Simulation summary

When Mg on Zr's site next to Ta on Zr's site in monoclinic ZrO2 (space group P21/c) (charge 0, spin 1/2, about C1 symmetry, nucleus: Zr with 7 O at 2.03 to 2.27 Å, 2.2 Å from the atom with the most spin) is calculated with HSE06 hybrid DFT (remark: this charge is never the stable one), the ⁹¹Zr quadrupole coupling constant CQ is 17.3 MHz, the η is 0.67, the Voronoi atomic spin population ρ is -0.012 electrons, the PAW-sphere s spin population of the atom is -0.003 electrons, the atomic p spin population ρp (PAW sphere) is -0.001 electrons and the Nd↑ − Nd↓ in the atom's PAW sphere is -0.009 electrons.

We ran r2SCAN+rVV10 on the removal of one surface atom as Ge(g) on dimerized Ge(100)-(2×1) surface with one H per dimer atom, after 12.5 O/nm² are adsorbed (1.28 nm² cell) (remark: not checked against measurements; a rebuilt layer, which a real surface needn't reach; an upper bound) and found that its E_removal (easiest site found, any ligands from the surface) is 6.06 eV.

When polar o-HfO2 with 6.25% of the cations replaced by La and 1.56% of the O sites left vacant as compensation (clamped to the polar phase's (001) plane at +3% biaxial strain, in its own lowest orientation, one quasi-random Hf30La2O63 cell) is calculated with HSE06 on r2SCAN+rVV10 geometries (remark: not checked against measurements), the calculated Eg (counting any defect levels) is 5.15 eV.

We ran r2SCAN meta-GGA on an O atom (bonded to 2 Ga and 1 Zn at 1.89 to 1.93 Å) in amorphous oxide with a metal composition of In:Ga:Zn = 1:1:2 (defect-free, quenched sample 8) (remark: such values missed their lab check; a learned potential made the glass) and found that its ¹⁷O quadrupole coupling C_Q (eQV_zz/h) is 3.41 MHz and its quadrupole asymmetry parameter η is 0.66.

When a Ge vacancy near the interface of GeO2 on Ge(001) (0.1 Å into the amorphous GeO2 from interface 2, at a site bonded to 1 Ge + 3 O, Fermi level at the VBM of Ge, against Ge) is calculated with r2SCAN meta-GGA (remark: one site in one model; includes a wider rearrangement of the stack; not checked against measurements), the E^f (q = 0) is 0.39 eV.

When a Ge vacancy with added 4 H near the interface of pseudomorphic Si0.5Ge0.5 on Si(001) (3.5 Å into the Si0.5Ge0.5 from interface 1) is calculated with HSE06 hybrid DFT (remark: one site in one model; a nearby site is lower; a lower state of another sort isn't counted; not checked against measurements), the binding energy (positive if bound) relative to 4 separate atoms of interstitial H 8.1 Å into the Si0.5Ge0.5 (Fermi level at the VBM of Si0.5Ge0.5) is 7.18 eV.

We ran PBEsol (partly with r2SCAN force constants) + T-matrix on Sb on B's site in zinc-blende BP (space group F-43m) (neutral) (remark: not checked against measurements; rough, as its electronic state depends on the k-points) and found that its minimum resonant phonon-scattering frequency, sharp or broad, from the phase shifts δ(ω) is 2.2 THz.

We ran r2SCAN meta-GGA on Cd_Zn at the Te core of the 30° Shockley partial dislocation in ZnTe (space group F-43m) (Burgers vector 1/6⟨112⟩, line along ⟨110⟩, glide plane (111), lowest core structure found, one defect per 17.3 Å of line) and found that its nearest-neighbor distance of Cd at the dislocation core, charge state 0 is 2.79 Å, its Löwdin charge on Cd at the dislocation core in charge state 0 is 1.18 e, its core-centre distance of the minimum-energy site, charge 0 is 4.0 Å and its Voronoi excess volume, before segregation, of its most favourable core site at charge 0 is 3.4 %.

When thermal ALD of RhAl on Al/Rh-terminated RhAl(110) from [RhCl(PF3)2]2, then Al(CH3)3, then H2 (doses: 10 Pa for 2 s then 100 Pa for 10 s then 100 Pa for 10 s, with 5 s purges) is calculated with a mean-field microkinetic model on optB88-vdW//rev-vdW-DF2 (worse than guessing on published processes) (remark: this model missed its lab check; growth from the precursor alone may be false; self-limited growth, off the film's composition, with solid Rh2P favoured), the net Al deposition per ALD cycle at 100 °C is 0.033 atoms/nm².

When the F-43m GaP host with germanium incorporated at 3.12% of the gallium lattice positions (7.7×10²⁰ cm⁻³) (periodic array of neutral dopants, at the undoped r2SCAN lattice, no spin-orbit coupling) is calculated with TASK on r2SCAN geometries (remark: not checked against measurements; its carriers are neither clearly free nor bound), the magnetic moment per dopant atom is 0.48 μ_B, the atom-resolved magnetic moment M(Ge) is 0.09 μ_B and the magnetic moment on the nearest neighbors of Ge is 0.14 μ_B.

We ran LAK on r2SCAN geometries on an In atom (bonded to 6 O; 3.93 Å from the defect) at interstitial H (charge -1; as a hydroxyl; nearest metals Ga at 2.4 Å, Ga at 2.5 Å, Zn at 2.5 Å, In at 2.7 Å and In at 2.7 Å) in amorphous oxide with a metal composition of In:Ga:Zn = 3:2:1 (remark: such values missed their lab check, which had only other elements; a learned potential made the glass; it may ionize in a larger cell; metals trap two of the electrons, and in HSE06 such forms are almost never as stable as charge +1) and found that its nuclear quadrupole interaction constant C_Q(¹¹⁵In) is 107 MHz.

We ran r2SCAN meta-GGA on an O atom (bonded to 1 In and 2 Ga; 3.79 Å from the defect) at an O vacancy holding one H (charge -1; as H on metal; the missing O was bonded to 2 Ga and 1 Zn; nearest metals Ga at 1.5 Å, Ga at 1.5 Å, Zn at 2.0 Å, Zn at 3.8 Å and In at 3.8 Å) in amorphous InGaZnO4 (remark: not checked against measurements; a learned potential made the glass; metals trap two of the electrons, and in HSE06 such forms are almost never as stable as charge +1; without the cell's charged background, about 0.2 eV higher per unit of positive charge; with the core hole its sign may differ) and found that its initial-state contribution to the O 1s binding energy shift from the average over O atoms in the defect-free film is 0.54 eV and its initial-state O 1s core-level shift (CLS) from the same atom's binding energy in the pristine structure is -0.01 eV.